Computed values

Calculations on monoclinic BiCl2F (P2_1/m) with DFT-HSE06 yield a calculated band gap of 3.98 eV.
Calculations on trigonal AuCuLu2Se4 (P3m1) with DFT-HSE06 yield a calculated band gap of 1.84 eV.
With DFT-HSE06, we obtain for hexagonal Bi3TeO9B (P6_3) a calculated band gap of 4.03 eV.
With DFT-HSE06, we obtain for ScAl3O6 (Cm) a calculated band gap of 6.13 eV.
Calculations on hexagonal AgLi5As2 (P-6m2) with DFT-HSE06 yield a calculated band gap of 0.08 eV.
Calculations on rhombohedral GaInCdS4 (R3m) with DD-r2SCANH with spin-orbit coupling yield a calculated band gap of 1.91 eV. Measurements on GaInCdS4 (phase not stated) find a band gap of 2.58 eV (single crystal, 20 K, indirect, optical absorption edge).
Calculations on trigonal Ga2Rb2As2O7 (P-3m1) with DFT-HSE06 yield a calculated band gap of 5.53 eV.
With DFT-PBEsol, we obtain for trigonal Sc2ZnTe5 (P3m1) a calculated band gap of 0.00 eV.